DFT results

HISS gives Li on Ga's site next to interstitial F in wurtzite GaN (P63mc) (net spin 0 μB at charge +1 and 1 μB at charge 0) (remark: the same atoms are lower as another defect; the spin is unsure; may be a broken-symmetry spin state) a mass-weighted atomic displacement between the relaxed +1 and 0 charge states of 2.73 amu^½ Å and a maximum ionic displacement between the +1 and 0 charge states of 0.40 angstrom.

HISS predicts that an O vacancy paired with a C dopant on an Al site in alpha-alumina (#167) (total spin moment of 0 μB in the +1 charge state and 1 μB in the 0 charge state, with a metastable structure in the +1 charge state) (remark: it has rearranged away from the named sites; one charge is never the lowest (negative U)) has a mass-weighted atomic displacement between the relaxed +1 and 0 charge states of 1.64 amu^½ Å and a maximum ionic displacement between the +1 and 0 charge states of 0.17 angstrom.

DFT-r2SCAN predicts that a W dopant on a Hf site paired with a Si dopant on a Hf site in baddeleyite-type hafnium oxide (total spin moment of 2 μB in the 0 charge state and 1 μB in the -1 charge state, with a metastable structure in the 0 charge state) (remark: may be a broken-symmetry spin state) has a mass-weighted atomic displacement between the relaxed 0 and -1 charge states of 1.36 amu^½ Å and a maximum ionic displacement between the 0 and -1 charge states of 0.10 angstrom.

HISS predicts that an O interstitial defect paired with a Ge vacancy in zinc-blende SiGe (#216) (alloy with ordered site occupancy, spin-only moment 1 μ_B at charge state -1, 0 μ_B at charge state -2) (remark: the same atoms are lower as another defect) has a mass-weighted atomic displacement between the relaxed -1 and -2 charge states of 2.41 amu^½ Å and a maximum ionic displacement between the -1 and -2 charge states of 0.14 angstrom.

DFT-HSE06 predicts that Ge on Zn's site in ZnTe (F-43m) (net spin 0 μB at charge +2 and 1 μB at charge +1) has a mass-weighted atomic displacement between the relaxed +2 and +1 charge states of 3.25 amu^½ Å and a maximum ionic displacement between the +2 and +1 charge states of 0.12 angstrom.

DFT-HSE06 gives an As dopant on an Al site in wurtzite aluminum nitride (net magnetization 1 μB (q = -3), 0 μB (q = -4)) (remark: one charge is never the lowest (negative U); an unsure charge correction) a mass-weighted atomic displacement between the relaxed -3 and -4 charge states of 1.76 amu^½ Å and a maximum ionic displacement between the -3 and -4 charge states of 0.23 angstrom.

DD-r²SCAN predicts that a substitutional S atom paired with a substitutional Al atom in c-silicon (net magnetization 0 μB (q = +1), 1 μB (q = 0)) has a mass-weighted atomic displacement between the relaxed +1 and 0 charge states of 2.24 amu^½ Å and a maximum ionic displacement between the +1 and 0 charge states of 0.24 angstrom.

DFT-HSE06 predicts that an O vacancy in wurtzite beryllium oxide (#186) (net magnetization 0 μB (q = +2), 1 μB (q = +1)) has a mass-weighted atomic displacement between the relaxed +2 and +1 charge states of 1.84 amu^½ Å and a maximum ionic displacement between the +2 and +1 charge states of 0.38 angstrom.

DFT-HSE06 gives a Ti vacancy in anatase (titanium dioxide) (total spin moment of 2 μB in the 0 charge state and 1 μB in the -1 charge state, with a metastable structure in the -1 charge state) (remark: one charge is never the lowest (negative U)) a mass-weighted atomic displacement between the relaxed 0 and -1 charge states of 3.58 amu^½ Å and a maximum ionic displacement between the 0 and -1 charge states of 0.55 angstrom.

DFT-HSE06 predicts that an O vacancy near the interface of Al2O3 on Si(001) (1.0 Å into the amorphous Al2O3 from interface 2, the lower (001) face of Si against Al2O3, at a site bonded to 2 Al + 1 Si) (remark: one site in one model; one charge is only metastable; a nearby site is lower; a lower state of another sort isn't counted; a lower structure may be missing; this method missed its lab check; includes rebonding) has a ΔQ between the relaxed geometries of charge states +2 and 0 of 11.1 amu^½ Å.

DFT-HSE06 gives Re on W's site in 2H-WSe2 (P63/mmc) (net spin 0 μB at charge +1 and 1 μB at charge 0) a mass-weighted atomic displacement between the relaxed +1 and 0 charge states of 3.36 amu^½ Å and a maximum ionic displacement between the +1 and 0 charge states of 0.17 angstrom.

HSE06+D3(BJ) predicts that a Mo vacancy near the interface of hexagonal BN on monolayer MoS$_2$ (interface 2, 3.1 Å into the single-layer MoS$_2$, bonded to 6 S) (remark: one site in one model; one charge is only metastable; includes a wider rearrangement of the stack; the carrier is trapped on other atoms nearby; not converged with the cell's size; this method missed its lab check) has a ΔQ between the relaxed geometries of charge states -2 and -3 of 1.4 amu^½ Å.